Crystal; Space group; Case; Functional; Remark; Result
rhombohedral YOF; R-3m; As on O's site; HSE06; "a charge may not be stable; the host's gap may be too narrow; not checked against measurements"; "trap level E_t − E_v (0/+1) 3.33 eV; trap depth E_c − E_t (0/+1) 3.31 eV; trap level E_t − E_v (−1/0) 3.38 eV; trap depth E_c − E_t (−1/0) 3.26 eV"
C; Fd-3m; Ga on C's site, charge -1; HSE06 (partly with r2SCAN force constants) + T-matrix; not checked against measurements; lowest-lying phonon scattering resonance frequency, phase-shift derived, sharp or broad 8.5 THz
pristine Ir(111); -; "band of the skeletal bend at B bonded to two F and Ir (mixed with the Ir-F stretch of F bonded to Ir; the lower in wavenumber of 2 such; one mode per cell) at the reacting site before the step F* + BF2* → BF3 (earlier: BF3 dissociates at its bond to F), 1.0 nm² cell"; rev-vdW-DF2; such values missed their lab check in r2SCAN+rVV10; harmonic frequency ω 417 cm⁻¹
aqueous [Co(C2H2N3)(C2H3N3)(H2O)4]⁺; -; "octahedral, quartet, ligand bound by 2 ring N, protonated at ring N; ligand, in any protonation state: 1,2,4-triazole"; B3LYP-D4/C-PCM with no outer waters; -; highest normal-mode frequency (harmonic) 3831 cm⁻¹
reaction SiH3CH3* → SiH2CH3* + H* on Si-terminated IrSi(011) (axes b < a < c) precovered with 8.9 CH3 per nm²; -; 1.57 nm² cell; optB88-vdW//rev-vdW-DF2; "the same calculation in rev-vdW-DF2 missed its lab check on clean surfaces' barriers; the layer rearranges into a lower form than its reference; the layer has a lower arrangement that the search missed; counts from the reactant's rearranged layer; the top may be too high, as its layer is in a higher form than the reactant's"; barrier height from the adsorbed reactant to the transition state 2.27 eV
Si(100)-(2×1) with a monolayer of hydrogen (one H on every dimerized Si); -; reaction Si-H* + Si3H8 → Si-SiH2(SiH3)* + SiH4 (ligand exchange on a hydrogen-ended surface), 1.18 nm² cell; r2SCAN+rVV10; not checked against measurements; "reactant E_ad (negative for exothermic adsorption) -0.45 eV; reaction energy with reactants and products at infinite separation -0.38 eV; reaction energy ΔE from non-interacting reactants to adsorbed products, desorption not included -0.54 eV; E_des of the gas-phase product 0.17 eV"
amorphous HfO2/monolayer WS2 stack; -; "O atom (bonded to 3 Hf at 2.07 to 2.23 Å; 0.0 Å from the defect's centre; 1.6 Å into the amorphous HfO2 from the interface) at an O dangling bond (backed by three Hf) (charge -1; 1.6 Å into the amorphous HfO2 from the interface) in a stack"; PBEsol ΔSCF on HSE06+D3(BJ) geometries; "atoms' shifts narrowly missed their lab check; one small model of the interface"; "E_B(O 1s, with defect) − E_B(O 1s, same atom without defect) -2.24 eV; contribution of initial-state effects to the oxygen 1s XPS shift compared with the same atom without the defect -1.49 eV; contribution of final-state screening to the oxygen 1s XPS shift compared with the same atom without the defect -0.75 eV"
orthorhombic disilicon dinitride oxide (Si2N2O); Cmc21; manganese on the silicon site (Mn_Si), charge -2, spin 5/2, about C1 symmetry, nucleus: O with 1 Si at 1.56 Å and 1 Mn at 1.92 Å, 1.92 Å from the atom with the most spin; r2SCAN on HSE06 geometries; in a test radical the isotropic part was over 25% off the all-electron value; "¹⁷O Fermi contact term -7.39 MHz; A_dip(¹⁷O) (A∥ = A_iso + 2A_dip) -0.74 MHz"
amorphous In-Ga mixed oxide with a molar In-to-Ga ratio of 2:1; -; "O atom (bonded to 1 In and 2 Ga; 2.99 Å from the defect) at an O vacancy (charge +2; the missing O was bonded to 2 In and 2 Ga; nearest metals In at 2.1 Å, Ga at 2.2 Å, In at 2.2 Å, Ga at 2.5 Å and Ga at 3.7 Å)"; r2SCAN; "not checked against measurements; a learned potential made the glass; without the cell's charged background, about 0.2 eV higher per unit of positive charge; with the core hole its sign may differ"; "O 1s BE shift (initial state only) vs. mean O BE of the defect-free film -0.05 eV; initial-state ΔBE(O 1s) vs. the same atom without the defect -0.17 eV"
amorphous SiO2 on amorphous InGaZnO4 (model 2); -; "O atom (bonded to 1 H at 1.01 Å, 1 Ga at 1.89 Å and 1 In at 2.19 Å; bonded to the added H; 4.7 Å into the amorphous InGaZnO4 from the interface) at Al on Ga's site with added H (charge +1; 6.3 Å into the amorphous InGaZnO4 from the interface) in a stack"; PBEsol ΔSCF on HSE06 geometries; "atoms' shifts narrowly missed their lab check; one small model of the interface; includes a wider rearrangement of the stack"; "E_B(O 1s, with defect) − E_B(O 1s, same atom without defect) 1.61 eV; contribution of initial-state effects to the oxygen 1s XPS shift compared with the same atom without the defect 0.92 eV; contribution of final-state screening to the oxygen 1s XPS shift compared with the same atom without the defect 0.69 eV"
otherwise bare Ge(001)-(2×1); -; "reaction Si2H5* → SiH2* + SiH3* (decomposition of an adsorbed fragment; the group's SiH3 moves to a surface Ge atom that is three or more bonds from its site, and its Si atom bonds to a surface Ge atom that is two bonds from its site) at the two atoms of one dimer (Ge-Si2H5 and Ge-H), 2.56 nm² cell"; transition-state theory on RPBE//r2SCAN+rVV10; "r2SCAN+rVV10 missed its lab check on barriers; a higher saddle may lie on the way; a lower path may exist; a state with two lone dangling bonds may have a lower, spin-polarized form; other bonds change too; the reference surface relaxed to a lower form"; "decadic logarithm of the kinetic constant for passing over the barrier, k in s⁻¹, at 300 °C -7.0; decadic logarithm of the kinetic constant for passing over the barrier, k in s⁻¹, at 400 °C -4.1; decadic logarithm of the kinetic constant for passing over the barrier, k in s⁻¹, at 500 °C -2.0"
near-interface Ga dangling bond with three As back-bonds at Al2O3/In0.5Ga0.5As(110); -; 1.2 Å into the In0.5Ga0.5As from interface 1, the upper (110) face of In0.5Ga0.5As against Al2O3, total charge 0, reaction: among the atoms of Ga• + HF, a step that breaks O-H and forms Ga-O, Ga-F, Ga-O and As-H; r2SCAN; "one path at one site in one model; a more direct path may be much lower; the dangling bond's spin starts on another atom; the start was held apart, and is no minimum; the reactants have a lower arrangement; the products have a lower arrangement; only H's modes are counted; not checked against measurements"; "ZPE correction to the forward barrier (H) -0.052 eV; zero-point vibrational energy (ZPVE) correction to the forward barrier height, deuterium case -0.037 eV; ZPE correction to the reverse activation energy (H) 0.055 eV; ΔE_ZPE,rev (D) 0.039 eV; change in reaction energy due to zero-point energy, for hydrogen -0.107 eV; ΔE_ZPE (reaction, D) -0.076 eV"
interstitial H atom close to the interface of amorphous SiO2 with single-layer MoS2; -; 5.1 Å into the amorphous SiO2 from interface 2, bonded to 1 O at charge +1, bonded to 1 Si at charge -1; HSE06+D3(BJ); "one site in one model; its depth differs with its charge"; "total spin magnetic moment (q = +1) 0.00 μ_B; shortest bond length of the H atom, to O, charge state +1 1.035 Å; IAO charge of the H atom, charge state +1 0.41 e"
H abstraction from adsorbed Ru(chd)(CO)3, giving Ru(cyclo[CH2CHCHCHCHCH])(CO)3* and H*, on ruthenium(0001) bearing a CO precoverage of 3.8 nm⁻²; -; 1.59 nm² cell, chd: 1,3-cyclohexadiene; RPBE//rev-vdW-DF2; -; "barrier height from the adsorbed reactant to the transition state 1.34 eV; saddle-point energy with respect to the gaseous reactant 0.53 eV"
amorphous InGaZnO4 with 6.9 OH per nm²; -; "band of the bend of OH bonded to two Zn (mixed with the bend of OH bonded to Ga and In; the lower in wavenumber of 2 such; one mode per cell) at the reacting site after the step O-SiH3* + H2O → O-SiH2(OH)* + H2 (earlier: SiH3(NiPr2) binds at O-H and loses NiPr2 as HNiPr2), 1.2 nm² cell"; r2SCAN+rVV10; "one small patch, and a learned potential made the glass; the product may have lower forms"; portion of the band attributable to the stated motion 66 %
product complex of the gas-phase ligand exchange V(N(CH3)2)4 + SiH2Cl2 → V(N(CH3)2)3Cl + SiH2ClN(CH3)2; -; doublet; ωB97X-D3(BJ); -; "silicon–nitrogen distance for the bond that the reaction forms 1.70 Å; Mayer bond order (MBO) of the Si–N bond created during the reaction 1.13"
hexagonal palladium silicide (Pd2Si); P-62m; substrate-free layer, 0.32 nm thick, parallel to the (11-20) plane, 5 atomic layers, unlike faces with the top one Pd-terminated and cut 0.44 Å above the next Pd layer, 300 K, current along [1-100]; RPBE on rescaled r2SCAN geometries; not checked against measurements; "ballistic-limit G/W (chemical potential shift Δμ = -0.1 eV) 1.35 G₀/nm; ballistic-limit G/W (chemical potential shift Δμ = +0.1 eV) 2.05 G₀/nm"
the aqueous oxidation of the Si-Si bond of SiH(NH2)2-SiH3 (a cluster model of silicon-rich nitride) by H2O2; -; 3 further explicit waters, etchant at 1 mol/L, multistep oxidation; ωB97M-V/C-PCM//B3LYP-D4; "this method missed its lab check; the change with temperature is unreliable; rough, as its top isn't a saddle"; log10 of the per-bond transition state theory rate in s⁻¹ at 80 °C in 1 M etchant 1.8
hydroxylated α-Al2O3(1-102) slab bearing 4.1 terminal and 4.1 bridged OH per square nanometer of surface; -; band of the O-H stretch of hydrogen-bonded OH bonded to three Al (4 modes per cell) at the reacting site before the step O-H* + HfCl4 → O-HfCl3* + HCl, 1.2 nm² cell; rev-vdW-DF2; such values missed their lab check in r2SCAN+rVV10; intensity-weighted average harmonic wavenumber 2676 cm⁻¹
rutile TiO2; P42/mnm; Pt on Ti's site, net spin 1 μB at charge +1 and 0 μB at charge 0; r2SCAN; "depends on the cell's size; such energies were too low in their lab check"; vertical optical emission energy, conduction band to defect, charge +1 before capture 1.41 eV
Zr substituting for Mo next to O substituting for S in free-standing single-layer 2H-MoS2; -; -; dielectric-dependent range-separated hybrid r2SCAN; -; "stable charge state at midgap Fermi level -1 e; stable charge state, max. 1 e; most negative stable charge state -2 e"
a-In–Ga–Zn–O with cation ratio In:Ga:Zn = 1:4:1; -; "Ga atom (bonded to 4 O; to 5 O without the defect; 2.40 Å from the defect) at an O vacancy (charge 0; the missing O was bonded to 3 Ga and 1 Zn; nearest metals Ga at 1.4 Å, Ga at 1.8 Å, Ga at 2.4 Å, Zn at 2.5 Å and Ga at 3.7 Å)"; r2SCAN; "such values missed their lab check; a learned potential made the glass"; "⁷¹Ga NMR quadrupolar coupling parameter C_Q -15.8 MHz; quadrupolar asymmetry parameter η_Q 0.86"
hexagonal La2O3; P-3m1; vacancy of O next to interstitial H, charge -3, spin 1, on the O site with 4 La at a mean 2.39 Å, about C3v symmetry, nucleus: La with 7 O at 2.36 to 2.87 Å and 1 H at 2.38 Å, 3.76 Å from the atom with the most spin; HSE06; "hardly checked against measurements for such a metal; not fully relaxed; the orbital term is left out, and may be large; the isotropic part lacks core polarization"; "isotropic hyperfine constant a_iso of ¹³⁹La -8.19 MHz; anisotropic HF constant b of ¹³⁹La (defined by A∥ = a + 2b) -0.35 MHz"
monoclinic ordered Ga0.125Al0.875N; Cm; gold on the aluminum site (Au_Al), an ordered alloy, on the 2a site with 4 N neighbours at a mean 1.90 Å, with the pure elements as reservoirs; HSE06; not checked against measurements; "defect formation enthalpy with the Fermi energy at midgap 8.03 eV; most stable charge state with the Fermi level at midgap -1 e; energy of formation for net charge +1 with the electron chemical potential at the VBM 7.70 eV; energy of formation for net charge 0 with the electron chemical potential at the VBM 8.76 eV; energy of formation for net charge -1 with the electron chemical potential at the VBM 10.65 eV; energy of formation for net charge -2 with the electron chemical potential at the VBM 13.37 eV"
wurtzite aluminum nitride; -; zirconium–oxygen defect pair (Zr_Al–O_N), charge 0, spin 1, about Cs symmetry, nucleus: Al with 4 N at 1.84 to 1.90 Å, 3.26 Å from the atom with the most spin, mean of 2 alike; PBEsol on HSE06 geometries; "the ground state is unsure; the isotropic part lacks core polarization"; "isotropic component of the aluminum-27 hyperfine interaction 14.2 MHz; b(²⁷Al) = (A_∥ − A_iso)/2 0.81 MHz"
δ-Ni2Si(100) slab with one atom of its terminating Ni plane replaced by Nb; -; axes b < a < c; RPBE on rescaled rev-vdW-DF2 geometries; the same calculation in rev-vdW-DF2 missed its lab check on pure metals; E_segr from a like site at 4.4 Å depth to this site (negative if exothermic) 0.32 eV
Ru substituted for Si at the (131) twin boundary in TiSi2 (C54 structure); -; 1.37 solute atoms per nm², with a the shortest axis and c the longest; LAK + Landauer transport; "the same calculation in r2SCAN missed its lab check on pure metals' clean boundaries; may not be converged"; "ΔRA relative to the clean boundary 0.11 fΩ m²; RA 2.01 fΩ m²; 1 − T̄ (T̄ = mean electron transmission probability) 55.9 %; Landauer conductance per unit area 0.2773 ×10¹⁵ S/m²"
NaCl-type ZnO with 4.17% Na and 4.17% Y substitution on the cation sublattice; -; stress-free, one quasi-random Zn44Na2Y2O48 cell; HSE06 on r2SCAN+rVV10 geometries; this method missed its lab check; theoretical band gap (counting any defect levels) 2.9 eV
an O vacancy near the interface of orthorhombic HfO2(100) on amorphous SiO2; -; 5.7 Å into the amorphous SiO2 from interface 1, at a site bonded to 2 Si; HSE06; "one site in one model; shallow levels aren't counted; includes a wider rearrangement of the stack"; "stable charge state with the Fermi level at the VBM of orthorhombic HfO2 2 e; stable charge state with the Fermi level at the CBM of orthorhombic HfO2 -2 e"
Mo(110) with one threefold-site O atom per two top-layer Mo atoms (2×1 periodicity); -; "surface Mo atom (bonded to 2 O and 10 Mo, and to Co of the adsorbate; 1.0 Å below the adsorbate-free surface's top heavy atom) beside reacted dicobalt hexacarbonyl tert-butylacetylene (rearranged), coverage 0.55 per nm²"; r2SCAN+rVV10; other products may be lower; "minimum Mo–O bond length 2.06 Å; longest Mo–O bond length 2.09 Å; shortest Mo–Mo bond length 2.59 Å; Mo-Mo bond length (max) 3.21 Å; interatomic distance of the Mo-Co bond (substrate to adsorbate) 2.98 Å"
SrTiO3 (perovskite, 8 f.u. cell, 4 Ba in place of Sr); -; one quasi-random cell, (110) film clamped to the lattice of SrRuO3, space group Cc; PBEsol; "not checked against measurements; functionals give different space groups; for one orientation of the dopants"; "strain energy relative to the unstrained cell 11.3 meV per formula unit; average in-plane stress (tensile positive) -3.2 GPa; imposed biaxial strain (positive values are tensile) -1.04 %"
the reaction CH3CHCHC* → CH3CCHC* + H* on Al/Cu-terminated θ-CuAl2(101); -; -; harmonic transition-state theory on RPBE//rev-vdW-DF2; the surface itself rearranges; "log10 k_fwd (s⁻¹) at 200 °C 2.4; log10 k_fwd (s⁻¹) at 300 °C 4.4; log10 k_fwd (s⁻¹) at 400 °C 5.7; log10 k_b (s⁻¹ per site, unit coverages) at 300 °C 5.0"